| Formula | Symmetry | Theory | Remark | Formation energy from the elements [eV per atom] | lab value |
|---|---|---|---|---|---|
| Hf₂TlC MAX phase | - | vdW-DF2 | doubtful: it includes the strain energy of another functional's geometry | -0.48 | - |
| Ag3AsO4 | R3c | MACE-MPA-0 (machine-learned potential) | - | -0.76 | Ag3AsO4 (cubic, P-43n): formation enthalpy -634 kJ/mol (298 K) |